DFT results

According to TASK, CaO3Zr [Amm2, no. 38] has a mean electron mass of 0.99 m_e.
At the DFT-HSE06 level, Bi2ClLaO4 [P4/mmm, no. 123] ((001) in-plane biaxial strain of +0.5%) shows a mean electron mass of 0.30 m_e.
According to HSE06+D3, C3H3IN2O3 [P2_1/m, no. 11] (remark: doubtful) has a mean electron mass of 5.57 m_e.
According to r2SCAN+rVV10, AgGa2PSe2 [I-4m2] has a mean electron mass of 0.10 m_e.
According to r2SCAN+rVV10, C8H10N2 [P2_1/c, no. 14] (remark: doubtful: the result may have an error that comes from the set-up or the analysis) has a mean electron mass of 1.61 m_e.
According to DFT-PBEsol, chalcopyrite AgGaTe2 (remark: doubtful: the gap is so narrow that the bands may be inverted) has a mean electron mass of 0.04 m_e.
At the DFT-PBEsol level, Al3B4N7 [R3m, no. 160] (uniaxial [11-20] strain of -1%) shows a mean electron mass of 0.42 m_e.
At the DFT (LDA) level, Ba4Br10Pb [I4/m, no. 87] shows a mean electron mass of 1.30 m_e.
At the BEEF-vdW level, LaPSZn [R-3m, no. 166] (remark: doubtful: the gap is so narrow that the bands may be inverted) shows a mean electron mass of 0.21 m_e.
At the DFT-PBEsol level, O9P2Ti2 [P2_1/c, no. 14] (uniaxial [010] strain of +1.6%) (remark: doubtful) shows a mean electron mass of 4.57 m_e.
According to DFT-r2SCAN, Pb7Se3Te4 [R-3m, no. 166] (uniaxial [0001] strain of +0.8%) has a mean electron mass of 0.15 m_e.
At the SCAN+rVV10 level, Pb2SSe3Zn2 [Cm, no. 8] (remark: doubtful) shows a mean electron mass of 0.27 m_e.
According to DFT-r2SCAN, Pb4SeTe4Zn [R3m, no. 160] (remark: doubtful: this method may have relaxed the cell to another structure than the given one) has a mean electron mass of 0.19 m_e.
At the AM05 level, LiNbO3-type MgTiO3 [R3c] (-2% biaxial strain in the (0001) plane) shows a mean electron mass of 1.77 m_e.
At the rSCAN level, Al6AsN5 [R3, no. 146] ((0001) in-plane biaxial strain of -1%) shows a mean electron mass of 0.27 m_e.
At the DFT-r2SCAN level, SnSi6C7 [Imm2] shows a mean electron mass of 0.29 m_e.
At the r2SCAN+D3(BJ) level, C10H7F2N3O [P-1, no. 2] (1.5 GPa) (remark: doubtful) shows a mean electron mass of 8.86 m_e.
According to DFT-PBEsol, O2Se [Fdd2, no. 43] has a mean electron mass of 0.59 m_e.
At the r2SCAN+D3(BJ) level, CS14 [R-3m, no. 166] ((0001) in-plane biaxial strain of +3%) shows a mean electron mass of 0.59 m_e.
According to DFT-HSE06, BMg2N3Zn [P6_3/mmc, no. 194] ((0001) in-plane biaxial strain of -2.25%) has a mean electron mass of 0.29 m_e.
At the MS0 level, AsCl5 [P6_3/mmc, no. 194] shows a mean electron mass of 0.63 m_e.
At the DFT-r2SCAN level, a sheet of CdCl2 shows a mean electron mass of 0.47 m_e.
According to DFT (LDA), BaCl4Sn [P4/mmm, no. 123] has a mean electron mass of 0.42 m_e.
According to mBJ, Cl2H4MnO2 [C2/m, no. 12] (uniaxial [001] strain of +1.5%) (remark: not the ground state; doubtful: the differences between the cells may be largely numerical noise or rounding) has a mean electron mass of 2.77 m_e.